Crystal	Theory	Mo-Cl distance in the transition state (breaking bond) [Å]	Cl-Si distance in the transition state (forming bond) [Å]	Magnitude of the transition state's imaginary frequency (rigid slab) [cm-1]	Net Bader charge on the adsorbate in the transition state [e]	Zero-point correction to the forward barrier [eV]
reaction Mo((CH3)3CN)2Cl2* + Si(CH3)3* → Mo((CH3)3CN)2Cl* + SiCl(CH3)3* on Mo(110)	rev-vdW-DF2	3.32	2.41	161	-1.56	0.02